crystal	space group	theory	result
Ce1 H1 O5 S1	P2_1/c	r²SCAN+U	nearest neighbours (H–O) 0.97 Å; nearest neighbours (S–O) 1.46 Å; nearest neighbours (Ce–O) 2.41 Å
Br8 Mn3 Rb2	R-3m	r²SCAN+U+rVV10	nearest neighbours (Mn–Br) 2.68 Å; nearest neighbours (Rb–Br) 3.34 Å
Ni1 Pa1 S3 Tl1	Cmcm	r²SCAN	nearest neighbours (Ni–S) 2.25 Å; nearest neighbours (Pa–S) 2.65 Å; nearest neighbours (Tl–S) 3.27 Å
Au1 C1 Cr1 Sc2	P4/mmm	r²SCAN	nearest neighbours (Cr–C) 1.93 Å; nearest neighbours (Sc–C) 2.29 Å; nearest neighbours (Sc–Au) 2.99 Å